MnFe₅Co₆ (space group C2/m, no. 12) was studied in PBEsol, where its cell length a equals 6.875 angstrom, its unit-cell edge length b equals 11.91 angstrom and its c equals 3.969 angstrom. Within PBEsol, a neutral native mercury interstitial (Hgᵢ) in Ag₂HgSe₂ (space group C2/m, no. 12) (35-atom cell) is found to have a computed ε(lowest unoccupied) − ε(highest occupied) of 0.113 eV. Ti₅Pd₂NiSi₈ (space group Pm, no. 6) was studied in PET-OMat-S (machine-learned potential), where its formation enthalpy equals -0.54 eV atom⁻¹. MgLa₂Pt₃Sn₄ (space group P4̄m2, no. 115) was studied in r2SCAN, where its cell length a equals 4.511 angstrom and its c equals 11.42 angstrom. A (001) film of La₃RhSe₂ (about 9 Å thick (on the ordered crystal's own axes), with Te for the outermost Se) was studied in WC, where its near-Fermi-level density of states (DOS, window half-width ≈ 0.2 eV) equals 0.968 states/eV per atom. Within r2SCAN, NbCuSe₂(112̄0) (space group P6₃mc, no. 186) (7.0 Å film) is found to have a vacuum work function of 4.65 eV. Within r²SCAN+D3(BJ)-ATM, In₃Ga₅P₂As₆ (space group Cm, no. 8) is found to have a computed width of the largest electronic gap close to EF of 0.359 eV and a computed ε(lowest unoccupied) − ε(highest occupied) of 0.359 eV. Within HSE06, the (100) surface of Ta2NbWRu2 (space group Cmmm) (4.4 Å film) is found to have a near-Fermi-level density of states (DOS, window half-width ≈ 0.2 eV) of 0.668 states/eV per atom. Within r²SCAN+SOC, ScIrGa₂(001) (space group P2₁/m, no. 11) (9.6 Å film) is found to have a vacuum work function of 3.42 eV. Tin replacing antimony (Sn(Sb)) (site 1 of 2) in Sc₄Sb₃Se (space group Cmmm, no. 65) (1 in 12) was studied in HSE06, where its near-Fermi-level density of states (DOS, window half-width ≈ 0.4 eV) equals 0.225 states/eV per atom. Within r2SCAN, WRu3 (space group I4/mmm) is found to have a mean atomic volume of 14.1 Å^3/atom. CsCl-type CaPd(110) (7.4 Å film) was studied in HISS (remark: doubtful: it includes the strain energy of another functional's geometry), where its surface energy σ equals 0.73 J m-2. cuprous oxide (Cu₂O) (space group Cmcm, no. 63) was studied in PBEsol, where its computed bandgap energy equals 0.50 eV. In experiments on Cu2O (phase not stated), the band gap is 2.16 eV (77 K, series limit of exciton peaks n = 2 to 5, optical absorption). Within rev-vdW-DF2, tin replacing indium (Sn(In)) in HfPdIn (space group P31m, no. 157) (1 in 9) (remark: doubtful: it includes the strain energy of another functional's geometry) is found to have a substitution energy E_sub of 0.20 eV. Ge substituting for Si (site 1 of 3) in Sr4GaSi3 (space group Pmm2) (1 in 12) was studied in AM05 (remark: doubtful: it includes the strain energy of another functional's geometry), where its substitution energy E_sub equals -0.29 eV. Within r2SCAN, antimony replacing tantalum (Sb(Ta)) in ZrTi₂TaN₄ (space group P2/m, no. 10) (1 in 4) is found to have a near-Fermi-level density of states (DOS, window half-width ≈ 0.4 eV) of 0.390 states/eV per atom. Ti₂Sn₆S₂AsSe₁₃ (space group Cm, no. 8) was studied in LDA, where its near-Fermi-level density of states (DOS, window half-width ≈ 0.4 eV) equals 0.343 states/eV per atom. Silicon replacing aluminum (Si(Al)) (12-fold site) in Pd₅Al₆ (space group C2/m, no. 12) (1 in 30) was studied in GAM, where its near-Fermi-level density of states (DOS, window half-width ≈ 0.4 eV) equals 0.322 states/eV per atom. Within PBEsol+D3(BJ), ordered Cs₀.₄Li₀.₆Br(010) (space group C2/m, no. 12) (8.7 Å film) is found to have an IP of 6.05 eV. LiCu2TaSe3S (space group Cm) was studied in G0W0+BSE, where its binding energy of the lowest zero-momentum exciton equals 0.613 eV. Cadmium replacing silver (Cd(Ag)) in SrAgCuSi₂ (space group I4̄m2, no. 119) (1 in 5) was studied in r²SCAN+SOC, where its near-Fermi-level density of states (DOS, window half-width ≈ 0.4 eV) equals 0.290 states/eV per atom. Within r²SCAN+SOC, TiNbSb(100) (space group P4/nmm, no. 129) (8.8 Å film) is found to have a near-Fermi-level density of states (DOS, window half-width ≈ 0.2 eV) of 0.891 states/eV per atom. Within PBEsol, the (11-20) surface of K3Na3Bi2 (space group P3m1) (5.6 Å film) is found to have a surface energy σ of 0.24 J m-2. Within r2SCAN, arsenic replacing germanium (As(Ge)) in Zr₄NiGe (space group I422, no. 97) (1 in 4) is found to have a substitution energy E_sub of -0.98 eV.